{"formula": "CaNbO4", "sg": "P21/c", "case": "(10-2) surface", "xc": "r2SCAN", "Ead (intact H₂, r2SCAN) [eV]": -0.12}
{"formula": "dolomite-type SrSnB₂O₆", "sg": "R3̄", "case": "(101̄4) facet", "xc": "r2SCAN", "Ead (intact H₂, r2SCAN) [eV]": -0.10}